Simulation summary

When HfTiSe4 (space group C2/m) is calculated with r²SCAN+D3(BJ), the average distance from the Se site to its 3 nearest neighbors is 2.608 Å. We ran DFT (r2SCAN) on PtAuSe2 (space group No. 10) and found that its average distance from the Se site to its 3 nearest neighbors is 2.477 Å. We ran r²SCAN+D3(BJ) on TiAsSe4 (space group No. 10) and found that its average distance from the Se site to its 3 nearest neighbors is 2.577 Å. We ran DFT-PBEsol on IrHgSe4 (space group No. 10) and found that its average distance from the Se site to its 3 nearest neighbors is 2.544 Å.